First-principles data

With DFT-r2SCAN, we obtain for the (110) surface plane of Al1 O5 Ti2 (Cmcm) a work function φ of 3.65 eV. Calculations on the (0001) surface plane of Co3 Ru1 Sc2 (P6_3/mmc) with DFT-r2SCAN (remark: on (0001), with the saddle 0.73 eV below the gas) yield a kinetic barrier to dissociative adsorption of H2O gas with the r2SCAN meta-GGA of 0.00 eV. With DFT-r2SCAN, we obtain for Ca1 Mg2 Ni9 (R-3m) a volume per atom of 13.1 Å3/atom. With the study of doping limits (r2SCAN, against HSE06's band edges), we obtain for phenacite-type Ge3N4 a CBM energy minus n-type Fermi-level pinning energy of -0.47 eV and an EF − EV at the p-type doping limit of 0.34 eV. With r2SCANh, we obtain for Ba4 Mg1 O16 Sn11 (Pm) a net spin moment of 0.00 μB/atom. Calculations on Al1 La3 Ni3 (Cmcm) with DFT-r2SCAN yield a calculated energy gap of 0.00 eV. Calculations on Ga1 N4 P1 Zn2 (I-4) with DFT-HSE06 yield a calculated minimum direct band gap of 4.41 eV. With RPA on RPBE's orbitals, for r2SCAN's lowest face, we obtain for Na2O (Fm-3m) a RPA surface energy of 0.41 J/m².